Computed values

| Formula | Theory | Remark | Result |
|---|---|---|---|
| Cmcm ZrSi(001) with a P2_1/c MoO2(10-1) overlayer | r2SCAN+rVV10 | - | interface separation energy 2.53 J/m^2; minimum atom–atom distance between film and substrate 1.96 Å; ΔΦ (film relative to the substrate) 1.18 eV |
| P-3m1 SiTe2(0001) on P4/ncc Sr3SiO5(110) | r2SCAN+rVV10 | this method failed a lab check: work of separation | interface separation energy 0.47 J/m^2 |
| R3c LiTaO3(11-20) with a P4_2/mnm TiO2(100) overlayer | r2SCAN+rVV10 | - | interface separation energy 2.58 J/m^2; minimum atom–atom distance between film and substrate 1.86 Å; interface dipole 0.33 eV |
| Fm-3m CaTe(100) on C2/c Ta2O5(111) | r2SCAN+rVV10 | - | interface separation energy 0.67 J/m^2; minimum atom–atom distance between film and substrate 2.24 Å; interface dipole -0.09 eV |
| I4/mcm TiSb2(112) on Pnma GeSe(100) | r2SCAN+rVV10 | this method failed a lab check: work of separation | interface separation energy 0.60 J/m^2 |
| Pnma PbCl2(100) with a F-43m InP(110) overlayer | r2SCAN+rVV10 | - | interface separation energy 0.59 J/m^2; minimum atom–atom distance between film and substrate 2.58 Å; interface dipole -0.52 eV |
| Aea2 Si2CN4(100) with a F-43m ZnTe(110) overlayer | r2SCAN+rVV10 | - | interface separation energy 0.49 J/m^2; minimum atom–atom distance between film and substrate 1.94 Å; interface dipole -1.14 eV |
| Bi(0001) in contact with TiO2-terminated BaTiO3(001) (cubic perovskite type) | r2SCAN+rVV10 | this method failed a lab check: a work of adhesion's change between two substrates | work of interfacial separation per unit area 0.46 J/m^2; work of adhesion (limited to the metal's work of cohesion) 0.46 J/m^2; wetting angle 61 degrees |
| Pnma NiGe(001) on Fd-3m YIr2(100) | r2SCAN+rVV10 | - | interface separation energy 3.75 J/m^2; minimum atom–atom distance between film and substrate 2.43 Å; ΔΦ (film relative to the substrate) 0.68 eV |
| P-6m2 WC(10-10) on R-3m GaGeTe(0001) | r2SCAN+rVV10 | this method failed a lab check: work of separation | interface separation energy 0.35 J/m^2 |
| P-4m2 InGaAs2(100) [zincblende (110)] on I-42d CuInTe2(001) | r2SCAN+rVV10 | - | interface separation energy 0.75 J/m^2; minimum atom–atom distance between film and substrate 2.48 Å; interface dipole -0.82 eV |
| Cmcm MgTi2O5(110) with a P4/nmm LiOH(001) overlayer | r2SCAN+rVV10 | - | interface separation energy 0.61 J/m^2; minimum atom–atom distance between film and substrate 1.71 Å; interface dipole -1.91 eV |
| P-4m2 AlGaAs2(112) [zincblende (110)] with a P-4m2 AlInAs2(100) [zincblende (110)] overlayer, coincidence cell 4 | r2SCAN+rVV10 | - | interface separation work (W_sep) 1.86 J/m^2; d_min across the interface 2.43 Å; interface dipole 0.00 eV |
| Tl(0001) in contact with MoB(112) (α-MoB type) | r2SCAN+rVV10 | - | work of interfacial separation per unit area 1.61 J/m^2; work of adhesion (limited to the metal's work of cohesion) 0.94 J/m^2; wetting angle 0 degrees; separation between the metal and substrate slabs 2.28 Å |
| I4/mcm Ta2Si(211) on F-43m InSb(110) | r2SCAN+rVV10 | this method failed a lab check: work of separation | interface separation energy 1.81 J/m^2 |
| Pbam PbZrO3(100) with a P4/nmm LaCuOS(102) overlayer | r2SCAN+rVV10 | - | interface separation energy 1.35 J/m^2; minimum atom–atom distance between film and substrate 2.11 Å; interface dipole -0.02 eV |